{"compound": "N4Pa2Sr", "space_group": "Cmcm", "method": "r2SCAN shifted to the HSE06 gap", "n_a(589 nm)": 2.90, "index of refraction along b at a wavelength of 589 nm": 2.86, "n (E ∥ c, λ = 589 nm)": 2.84}
{"compound": "CoCuMg14O16", "space_group": "Pmmm", "method": "r2SCAN+U shifted to the HSE06 gap", "n_a(589 nm)": 1.95, "index of refraction along b at a wavelength of 589 nm": 1.74, "n (E ∥ c, λ = 589 nm)": 1.70}
{"compound": "CdCl6KMn", "space_group": "C2/c", "method": "r2SCAN+U+rVV10 shifted to the HSE06 gap", "RI at 589 nm (vibration direction 25° from a)": 1.56, "n at 589 nm along the indicatrix axis 29° from the crystallographic c axis": 1.91, "index of refraction along b at a wavelength of 589 nm": 2.04}
{"compound": "BaCl5Gd", "space_group": "C2/c", "method": "r2SCAN+rVV10 shifted to the HSE06 gap", "n at 589 nm along the indicatrix axis 43° from the crystallographic c axis": 1.83, "RI at 589 nm (vibration direction 46° from a)": 1.86, "index of refraction along b at a wavelength of 589 nm": 1.86}